A nickel dopant on a platinum site (site 1 of 5) in Pt12InSn3 (space group P4/mmm) (1 out of 24) was studied in r²SCAN+rVV10, where its substitution energy equals 0.49 eV.
Within BLYP, an indium dopant on a palladium site in Co3PdN (space group Pm-3m) (1 out of 8) (remark: doubtful: it includes the strain energy of another functional's geometry) is found to have a substitution energy of 0.37 eV.
an ytterbium(II) bromide(0 1 0) slab (space group Pnnm) (10.1-Å-thick slab) was studied in SevenNet-l3i5 (machine-learned potential) (remark: doubtful), where its specific surface energy equals 0.21 J m⁻².
Within vdW-DF2, a neutral sulfur vacancy (site 3 of 3) in BaCu2GeS3Se (space group P1) (32-atom cell, chemical potentials of the pure elements) (remark: doubtful: it includes the strain energy of another functional's geometry) is found to have an E_form of 0.92 eV.
Within rMS-RPBEl, a free-standing 2D crystal of Pt3TeS4Se (space group R3) (1-layer slab) (remark: doubtful: it includes the strain energy of another functional's geometry) is found to have a formation energy per atom of -0.30 eV atom⁻¹.
a calcium molybdate(1 1 0) slab (space group I41/amd) (10.4-Å-thick slab) was studied in GGA-PBEsol, where its VBM depth below vacuum equals 7.68 eV.
Ir2Rh3Ni2 (space group P-1) was studied in HISS, where its density of states within about 0.4 eV of the Fermi energy equals 0.809 states/eV per atom.
Within r²SCAN+SOC, Sc substituting for Ta in Ti6TaSiC4 (space group P-6m2) (1 in 4) is found to have a substitution energy of -0.07 eV.